Simulation summary

compound	symmetry	method	result
Ni2SnS4	Fd-3m	GGA-PBEsol	D(E) averaged from about 0.4 eV below to about 0.4 eV above EF 0.697 states/eV per atom
Pt4CoCuAl6	I4/mmm	r²SCAN	ρ 10.79 g/cc; mean nearest-neighbour distance 2.571 Å; lattice parameter a 4.310 Å; c lattice constant 17.63 Å; average distance between Co and its 8 nearest neighbours 2.547 Å; average distance between Cu and its 8 nearest neighbours 2.547 Å